Calculated properties

We ran r²SCAN on Ge on Si's site in α-Si3N4 (P31c) (on the 6c site with 4 N neighbours at a mean 1.74 Å) (remark: this charge state isn't settled) and found that its closest germanium–nitrogen distance, charge state +1 is 1.80 Å and its Δr(Ge) from the lattice site, q = +1 is 0.11 Å.